Measurements on BeTe (zinc blende, F-43m) find a smallest direct gap of 4.1 eV (300 K, optical reflection). wurtzite BeTe [P63mc] was studied in r²SCAN, where its calculated Eg (direct) equals 3.20 eV.
Within r²SCAN, Cd2 Mg1 S3 [#36] is found to have an electronic dielectric permittivity εel (r2SCAN meta-GGA) of 4.74.
Al2 Mo1 O6 [#136] was studied in DD-RSH-CAM with spin-orbit coupling, where its calculated excess of the smallest direct bandgap over the fundamental bandgap at the DD-RSH-CAM level equals 0.00 eV.
Within GGA-PBEsol, NbVInC [P63mc] is found to have a density ρ of 7.89 g/cc, a formation energy with respect to competing phases of 20 meV/atom and a D(EF) of 0.55 per eV per atom.
alumotantite (aluminum tantalate) was studied in r²SCAN, where its magnetic moment per atom equals 0.00 μ_B/atom.
Cs1 Na1 S1 [#129] was studied in HSE, where its calculated Eg (direct) equals 3.73 eV.
Al2 Sn2 Sr3 [#71] was studied in r2SCAN+rVV10, where its density ρ equals 4.17 g/cc, its formation energy with respect to competing phases equals -19 meV/atom, its cohesive energy (E_coh) equals 3.52 eV/atom and its D(EF) equals 0.28 per eV per atom.
Within r2SCAN+U+rVV10, Fe2O(BO3) warwickite [#14] is found to have a bulk modulus K of 161 GPa.
B2 MgAg [Pm-3m] was studied in r²SCAN, where its rigidity modulus equals 32 GPa and its Young's modulus equals 83 GPa.
Within r²SCAN, Al8 Mn4 Th1 [#139] is found to have a plasma frequency anisotropy ωp,mid/ωp,max along the principal axes of 0.93, a solar absorptivity of a planar surface of 40 %, a luminous transmittance in daylight (200 nm film) of 0.00 %, a localized surface plasmon resonance quality factor −ε1/ε2 at 555 nm of 0.00, a reflectivity R(λ = 555 nm) of 54 % and an absolute reflectance anisotropy between polarizations at 555 nm of 2 points.
Within r²SCAN, In3 Sc4 Zn1 [#229] is found to have a bulk modulus K of 75 GPa.
γ-S3O9 [Pna21] was studied in HSE06 with spin-orbit coupling, where its calculated VBM–CBM gap equals 7.44 eV.
Within r2SCAN+rVV10, a (0001)-oriented surface of Cs1 O8 Sc1 W2 [#164] is found to have an E_vac − E_VBM of 6.65 eV.
Within r²SCAN, the (10-16) surface of LaPd2In [P63/mmc] is found to have a surface energy γ of 1.07 J/m².
Within AMSET without the carriers' screening of phonons (r2SCAN's bands fitted to HSE06's, with spin-orbit coupling), chalcopyrite CdSiSb2 is found to have a Fröhlich scattering fraction for holes in the impurity-free crystal at 600 K of 86 %, a p-type power factor anisotropy at 600 K (AMSET, best-axis peak over worst-axis value at the same doping) of 1.2, a maximum p-type power factor along the best axis at 600 K from AMSET of 39.9 μW/(cm K²), an AMSET electrical conductivity at 600 K for a hole concentration of 10¹⁹ cm⁻³ of 269 S/cm and a hole drift mobility μ computed using AMSET at a carrier density of 10¹⁹ cm⁻³ and 600 K of 168 cm² V⁻¹ s⁻¹.
Cr2 Ru1 [#227] was studied in GGA-PBEsol, where its E_f equals 0.04 eV/atom.